harmonic transition-state theory on r2SCAN+rVV10//rev-vdW-DF2 gives the reaction MoCp2Cl2* + Al* → MoCp2Cl* + AlCl* on Mo(110) precovered with 14.3 Al per nm² (lateral cell area: 1.75 nm²) (remark: the same calculation in rev-vdW-DF2 missed its lab check on clean surfaces' barriers; the barrier may be too high, as the path starts above the reactants' lowest state; a lower path, on which other bonds change too, may exist; may be too fast, as any rise to the separated fragments isn't counted) a log10 of the forward rate constant in s⁻¹ (200 °C, per site at unit coverages) of 3.6, a log10 of the forward rate constant in s⁻¹ (300 °C, per site at unit coverages) of 4.8 and a log10 of the forward rate constant in s⁻¹ (400 °C, per site at unit coverages) of 5.7.